Computed values

c-Si, substitutional Ta atom, q = +1
functional: r²SCAN
remark: such values missed their lab check; one k-point can split like atoms by about 0.3 eV; the frozen core may make Si's shifts 10 to 20% too large
initial-state Si 2p binding-energy shift from the perfect crystal (mean over 3 atoms 2.5 Å from the defect's centre): 0.02 eV
initial-state Si 2p binding-energy shift from the perfect crystal (one atom 2.7 Å from the defect's centre): 0.35 eV
initial-state Si 2p binding-energy shift from the perfect crystal (mean over 3 atoms 3.2 Å from the defect's centre): 0.53 eV
initial-state Si 2p binding-energy shift from the perfect crystal (mean over 3 atoms 3.8 Å from the defect's centre): 0.38 eV
initial-state Si 2p binding-energy shift from the perfect crystal (mean over 5 atoms 4.1 Å from the defect's centre): 0.28 eV
initial-state Si 2p binding-energy shift from the perfect crystal (mean over 3 atoms 5.4 Å from the defect's centre): 0.41 eV

α-quartz SiO2 (P3221), S on O's site next to a vacancy of Si, charge -2
functional: r²SCAN
remark: such values missed their lab check; the frozen core may make Si's shifts 10 to 20% too large
initial-state Si 2p binding-energy shift from the perfect crystal (one atom 1.9 Å from the defect's centre): -1.66 eV
initial-state Si 2p binding-energy shift from the perfect crystal (one atom 2.4 Å from the defect's centre): -1.68 eV
initial-state Si 2p binding-energy shift from the perfect crystal (one atom 3.4 Å from the defect's centre): -1.46 eV
initial-state Si 2p binding-energy shift from the perfect crystal (one atom 3.6 Å from the defect's centre): -3.09 eV